DFT results

| crystal | case | functional | remark | result |
|---|---|---|---|---|
| amorphous InGaZnO4 | Ga atom (bonded to 4 O; 3.89 Å from the defect) at interstitial H (charge +1; as a hydroxyl; nearest metals Zn at 2.3 Å, Zn at 2.3 Å, Zn at 2.5 Å, In at 2.6 Å and Ga at 2.9 Å) | HSE06 on r²SCAN geometries | such values missed their lab check; a learned potential made the glass | NQCC C_Q for Ga-71 15.1 MHz |
| non-crystalline In–Ga–Zn oxide with [In]:[Ga]:[Zn] = 1:1:2 | Ga atom (bonded to 4 O; 3.59 Å from the defect) at an O vacancy (charge +2; the missing O was bonded to 2 Ga and 1 Zn; nearest metals Zn at 1.9 Å, Ga at 2.2 Å, Zn at 2.5 Å, Zn at 2.6 Å and Ga at 2.9 Å) | LAK on r²SCAN geometries | such values missed their lab check; a learned potential made the glass; includes a lasting rearrangement of the glass | NQCC C_Q for Ga-71 12.3 MHz |
| amorphous-phase Ga₂O₃ | Ga atom (bonded to 5 O; 3.20 Å from the defect) at an O vacancy holding two H (charge 0; as two H on metals; the missing O was bonded to 3 Ga; nearest metals Ga at 1.7 Å, Ga at 1.9 Å, Ga at 2.1 Å, Ga at 2.9 Å and Ga at 3.2 Å) | r²SCAN | such values missed their lab check; a learned potential made the glass; the sign means little, as η is near 1 | NQCC C_Q for Ga-71 -8.5 MHz; η (EFG) 0.98 |
| amorphous In-Ga-Zn oxide (In:Ga:Zn = 1:3:6) | Ga atom (bonded to 5 O at 1.83 to 2.05 Å), defect-free, quenched sample 4 | r²SCAN | such values missed their lab check; a learned potential made the glass; the sign means little, as η is near 1 | NQCC C_Q for Ga-71 16.4 MHz; η (EFG) 0.99 |
| non-crystalline In–Ga–Zn oxide with [In]:[Ga]:[Zn] = 1:3:2 | Ga atom (bonded to 4 O at 1.81 to 1.88 Å) (the lower in coupling of 2 such), no defects, quench #7 | r²SCAN with semicore states | such values missed their lab check; a learned potential made the glass | NQCC C_Q for Ga-71 -13.5 MHz |
| amorphous In-Ga-Zn oxide (In:Ga:Zn = 2:2:1) | Ga atom (bonded to 5 O; to 4 O without the defect; 2.50 Å from the defect) at interstitial H (charge -1; as a hydroxyl; nearest metals Zn at 2.5 Å, Ga at 2.5 Å, In at 2.8 Å, Zn at 2.8 Å and In at 3.0 Å) | HSE06 on r²SCAN geometries | such values missed their lab check; a learned potential made the glass; metals trap two of the electrons, and in HSE06 such forms are almost never as stable as charge +1; the sign means little, as η is near 1 | NQCC C_Q for Ga-71 11.5 MHz |
| amorphous In-Ga-O with In:Ga = 1:5 | Ga atom (bonded to 5 O; 3.05 Å from the defect) at interstitial H (charge -1; as a hydroxyl; nearest metals Ga at 2.5 Å, In at 2.6 Å, Ga at 2.7 Å, Ga at 3.0 Å and Ga at 3.1 Å) | HSE06 on r²SCAN geometries | such values missed their lab check; a learned potential made the glass; metals trap two of the electrons, and in HSE06 such forms are almost never as stable as charge +1 | NQCC C_Q for Ga-71 17.8 MHz |
| non-crystalline In–Ga–Zn oxide with [In]:[Ga]:[Zn] = 2:1:2 | Ga atom (bonded to 4 O; to 5 O without the defect; 3.04 Å from the defect) at interstitial H (charge -1; as H on metal; nearest metals Ga at 1.7 Å, In at 1.9 Å, In at 3.0 Å, Ga at 3.0 Å and In at 3.2 Å) | r²SCAN | such values missed their lab check; a learned potential made the glass; usually not the lowest form at this charge | NQCC C_Q for Ga-71 32.1 MHz; η (EFG) 0.27 |
| amorphous Ga-Zn-O with Ga:Zn = 2:1 | Ga atom (bonded to 4 O; 2.40 Å from the defect) at an O vacancy holding one H (charge +1; as H on metal; the missing O was bonded to 3 Ga; nearest metals Ga at 1.9 Å, Ga at 2.4 Å, Ga at 2.6 Å, Ga at 3.0 Å and Zn at 3.3 Å) | HSE06 on r²SCAN geometries | such values missed their lab check; a learned potential made the glass; includes a lasting rearrangement of the glass; the sign means little, as η is near 1 | NQCC C_Q for Ga-71 15.1 MHz |
| non-crystalline In–Ga–Zn oxide with [In]:[Ga]:[Zn] = 3:1:1 | Ga atom (bonded to 5 O; to 4 O without the defect; 3.50 Å from the defect) at interstitial H (charge -1; as a hydroxyl; nearest metals In at 2.7 Å, In at 2.8 Å, In at 2.9 Å, In at 3.0 Å and Zn at 3.1 Å) | r²SCAN | such values missed their lab check; a learned potential made the glass; metals trap two of the electrons, and in HSE06 such forms are almost never as stable as charge +1; includes a lasting rearrangement of the glass | NQCC C_Q for Ga-71 20.5 MHz; η (EFG) 0.12 |
| non-crystalline In–Ga–Zn oxide with [In]:[Ga]:[Zn] = 4:2:3 | Ga atom (bonded to 5 O; 3.35 Å from the defect) at an O vacancy holding two H (charge +2; as one H on metal and a hydroxyl; the missing O was bonded to 2 In and 2 Ga; nearest metals Ga at 1.8 Å, Ga at 2.2 Å, In at 2.4 Å, In at 2.5 Å and Zn at 3.5 Å) | LAK on r²SCAN geometries | such values missed their lab check; a learned potential made the glass | NQCC C_Q for Ga-71 -17.5 MHz |
| non-crystalline In–Ga–Zn oxide with [In]:[Ga]:[Zn] = 1:1:4 | Ga atom (bonded to 4 O; 3.20 Å from the defect) at interstitial H (charge -1; as H on metal; nearest metals Zn at 1.7 Å, In at 1.8 Å, Zn at 2.6 Å, Ga at 3.2 Å and Zn at 3.2 Å) | LAK on r²SCAN geometries | such values missed their lab check; a learned potential made the glass; usually not the lowest form at this charge | NQCC C_Q for Ga-71 -11.7 MHz |
| non-crystalline In–Ga–Zn oxide with [In]:[Ga]:[Zn] = 2:1:1 | Ga atom (bonded to 4 O; 3.26 Å from the defect) at an O vacancy holding two H (charge +2; as one H on metal and a hydroxyl; the missing O was bonded to 1 In, 1 Ga and 2 Zn; nearest metals In at 1.8 Å, Zn at 2.0 Å, Zn at 2.2 Å, Ga at 2.4 Å and Zn at 3.6 Å) | r²SCAN | such values missed their lab check; a learned potential made the glass; the sign means little, as η is near 1 | NQCC C_Q for Ga-71 -16.8 MHz; η (EFG) 0.98 |
| amorphous In-Ga-Zn oxide (In:Ga:Zn = 1:4:1) | Ga atom (with a share of the trapped electrons; neighbours O at 1.91, 1.98, 2.00 and 2.13 Å; nearest metal Ga at 2.67 Å; 1.66 Å from the defect) at an O vacancy (charge 0; the missing O was bonded to 1 In and 2 Ga; nearest metals Ga at 1.3 Å, Ga at 1.7 Å, In at 2.5 Å, Ga at 3.1 Å and Ga at 3.4 Å) | HSE06 on r²SCAN geometries | such values missed their lab check; a learned potential made the glass | NQCC C_Q for Ga-71 -9.4 MHz; η (EFG) 0.85 |
| non-crystalline In–Ga–Zn oxide with [In]:[Ga]:[Zn] = 3:2:1 | Ga atom (bonded to 6 O; to 5 O without the defect; 3.34 Å from the defect) at interstitial H (charge -1; as a hydroxyl; nearest metals Ga at 2.4 Å, Zn at 2.6 Å, In at 2.7 Å, Ga at 2.8 Å and In at 2.9 Å) | LAK on r²SCAN geometries | such values missed their lab check; a learned potential made the glass; it may ionize in a larger cell; metals trap two of the electrons, and in HSE06 such forms are almost never as stable as charge +1 | NQCC C_Q for Ga-71 -10.1 MHz |
| amorphous In-Ga-O with In:Ga = 1:1 | Ga atom (bonded to 4 O; 3.16 Å from the defect) at interstitial H (charge +1; as a hydroxyl; nearest metals In at 2.6 Å, Ga at 2.8 Å, In at 2.8 Å, Ga at 3.0 Å and Ga at 3.0 Å) | HSE06 on r²SCAN geometries | such values missed their lab check; a learned potential made the glass | NQCC C_Q for Ga-71 20.4 MHz |
| amorphous Ga-Zn-O with Ga:Zn = 5:1 | Ga atom (bonded to 5 O; to 4 O without the defect; 2.76 Å from the defect) at interstitial H (charge +1; as a hydroxyl; nearest metals Ga at 2.5 Å, Zn at 2.6 Å, Ga at 2.8 Å, Ga at 3.4 Å and Zn at 3.5 Å) | LAK on r²SCAN geometries | such values missed their lab check; a learned potential made the glass; includes a lasting rearrangement of the glass | NQCC C_Q for Ga-71 15.3 MHz |